Calculated properties

[r²SCAN+rVV10] bare monoclinic-phase HfO2 (001) substrate, surface Hf atom (bonded to 5 O, and to O of the adsorbate; 1.3 Å below the adsorbate-free surface's top heavy atom) beside intact adsorbed Mo(CO)6, adsorption density 0.95 nm⁻² (remark: the surface is metastable, as it has a lower form; a bond of the surface opens): shortest bond length Hf-O = 1.99 Å, longest bond length Hf-O = 2.20 Å, bond length Hf-O (to the adsorbate) = 2.09 Å